1. Ta6NbC7 (tantalum niobium carbide) (#71), -1% (001) biaxial strain: r2SCAN longest distance from C to its first shell of neighbours 2.244 Å, strain normal to the (001) plane 0.593 %
2. Si7C9 (#25): r2SCAN+rVV10 longest distance from C to its first shell of neighbours 1.716 Å
3. Ta3WC4 (tantalum tungsten carbide) (#12), +1.5% (001) biaxial strain: PBE longest distance from C to its first shell of neighbours 2.267 Å, strain normal to the (001) plane -0.900 %
4. Ta3Nb2C5 (tantalum niobium carbide) (#12), +2.4% (001) biaxial strain: PBE longest distance from C to its first shell of neighbours 2.310 Å, strain normal to the (001) plane -1.225 %
5. Zr2CSi (#59): r2SCAN longest distance from C to its first shell of neighbours 2.589 Å
6. Ta2WC3 (tantalum tungsten carbide) (#12), +0.5% (001) biaxial strain: PBEsol longest distance from C to its first shell of neighbours 2.235 Å, strain normal to the (001) plane -0.375 %
7. Ta2W3CN4 (#38), +0.5% uniaxial deformation along [001]: PBEsol longest distance from C to its first shell of neighbours 2.228 Å, mean transverse strain -0.105 %
8. GeSi3C4 (#25), at 4 GPa: r2SCAN+rVV10 longest distance from C to its first shell of neighbours 1.677 Å, change in volume -4.200 %